DFT results

Q: What does PBEsol+DMFT give for FeCuPt$_3$Pd$_4$ [Fmm2]?
A: The largest paramagnetic-state d-shell local moment at long times is 2.951 μ_B and the largest unscreened (instantaneous) d-shell local moment is 3.083 μ_B.

Task: estimate the r2SCAN result for Ge-site Al (Al$_{\mathrm{Ge}}$) (site 2 of 2) in La$_5$Ge$_2$Te [Fmmm] (1 in 8).
Answer: DOS within ~0.4 eV of E$_F$ 1.061 states/eV per atom

Task: estimate the r2SCAN result for TaMnNi$_5$Rh [Pmmm].
Answer: mean atomic volume 12 Å3/atom

Q: What does PBEsol give for a (110) slab of ordered Mg$_{0.5}$Zn$_{0.5}$S [I-42d] (5.9 Å film)?
A: The specific surface energy is 0.6 J/m2.

Q: What does r2SCAN give for the (100) surface of Ti2VC3 [I4/mmm] (4.5 Å film)?
A: The specific surface energy is 3.7 J/m2.

Q: What does r2SCAN give for S-site Sb (Sb$_{\mathrm{S}}$) in ordered ZnS$_{0.25}$Se$_{0.75}$ [P-43m] (1 in 4)?
A: The substitution energy is 3.0 eV.

Q: What does r2SCAN+rVV10 give for a (010) slab of HfCoSi [Pnma] (9.5 Å film)?
A: The DOS within ~0.2 eV of E$_F$ is 0.732 states/eV per atom.

Task: estimate the HSE12s result for Si substituting for Ge (site 2 of 2) in BaCaRh2Ge2 [P4mm] (1 in 8).
Answer: DOS within ~0.4 eV of E$_F$ 0.405 states/eV per atom

Task: estimate the rMS-RPBEl result for a nanosheet of NbMoSe$_4$.
Answer: E$_{vac}$ − E$_F$ 5.4 eV

Q: What does r2SCAN give for P substituting for Si in Ga2SiTe [I-42d] (1 in 8)?
A: The lattice parameter a is 5.938 angstrom, the lattice parameter c is 11.68 angstrom, the avg. dopant–NN distance (4 neighbors) is 2.393 angstrom and the change in average atomic volume is -0.253 %.

Q: What does optB88-vdW give for Zn-site In (In$_{\mathrm{Zn}}$) in CaZn$_2$GaAl [I-4m2] (1 in 10)?
A: The DOS within ~0.4 eV of E$_F$ is 0.326 states/eV per atom.

Task: estimate the rVV10 result for a neutral Se-on-Ga antisite defect (Se$_{\mathrm{Ga}}$) (site 4 of 4) in ordered GaSe$_{0.75}$S$_{0.25}$ [C2/m] (32-atom cell, from the pure elements).
Answer: E$_{form}$ 2.4 eV

Q: What does r2SCAN+D3(BJ) give for Y$_3$Sc$_2$In$_3$N$_8$ [Cm]?
A: The calculated maximum bandgap in the neighbourhood of the Fermi energy is 1.426 eV and the calculated HOMO-LUMO gap is 1.426 eV.

Q: What does PBEsol give for a (001)-oriented film of Sc$_2$Ti$_2$CBi$_2$ (about 15 Å thick (on the ordered crystal's own axes), with Lu for the outermost Sc)?
A: The E$_{vac}$ − E$_F$ is 3.0 eV.

Task: estimate the PBEsol result for V$_3$Ru$_4$Zn [R-3m].
Answer: DOS within ~0.2 eV of E$_F$ 0.590 states/eV per atom, modulus of rigidity (Hill average) 115.8 GPa, Young's modulus (Voigt–Reuss–Hill average) 303.3 GPa, stiffness matrix element C11 421.2 GPa, stiffness matrix element C12 187.2 GPa and stiffness matrix element C13 187.8 GPa

Q: What does r2SCAN give for S substituting for Cl (site 1 of 4) in CuAlCl4 [Pna21] (1 in 16)?
A: The net spin magnetization integrated over the cell is 1.003 μ_B and the maximum local spin moment is 0.311 μ_B.

Task: estimate the HSE06 result for a neutral Si vacancy (next to 6 Cu, 2 Hf and 1 Ti) in Hf2TiCu4Si4 [C2/m] (33-atom cell).
Answer: DOS within ~0.4 eV of E$_F$ 0.344 states/eV per atom

Task: estimate the PBEsol result for a (010) slab of PtNi$_3$Si$_4$ [P2$_1$/m] (8.5 Å film).
Answer: DOS within ~0.2 eV of E$_F$ 0.323 states/eV per atom

Q: What does optB88-vdW give for Ce-site Lu (Lu$_{\mathrm{Ce}}$) in CeNi$_2$Al$_3$ [P6/mmm] (1 in 6) (remark: doubtful: it includes the strain energy of another functional's geometry)?
A: The substitution energy is 0.0 eV.

Task: estimate the HSE06 result for Ga-site Bi (Bi$_{\mathrm{Ga}}$) in wolframite-type gallium tantalate (1 in 4).
Answer: lattice parameter a 4.706 angstrom, b-axis lattice constant 5.693 angstrom, lattice parameter c 5.087 angstrom, avg. dopant–NN distance (6 neighbors) 2.270 angstrom and change in average atomic volume 7.186 %

Q: What does HSE12 give for a (100) slab of Na$_2$ZnPH [P2$_1$/m] (12.0 Å film) (remark: doubtful: it includes the strain energy of another functional's geometry)?
A: The specific surface energy is 0.3 J/m2.

Q: What does HSE06 give for the neutral As vacancy (V$_{\mathrm{As}}$) (site 3 of 5) in Al$_7$As$_5$Sb$_2$ [R3m] (42-atom cell, from the pure elements) (remark: doubtful: it includes the strain energy of another functional's geometry)?
A: The E$_{form}$ is 4.7 eV.

Q: What does r2SCAN give for the neutral Se vacancy (V$_{\mathrm{Se}}$) (next to 2 Ag and 2 Sn) in Ag$_2$SnSe$_3$ [Cm] (36-atom cell)?
A: The calculated HOMO-LUMO gap is 0.113 eV.

Q: What does PBEsol give for a (110)-oriented film of Zr$_3$AlN (about 10 Å thick, with Ga for the outermost Al)?
A: The mean distance to the closest neighbouring atom is 2.304 angstrom, the distance between the outermost atomic planes is 8.310 angstrom and the distance from a substituted site to the nearest host atom in the film is 2.778 angstrom.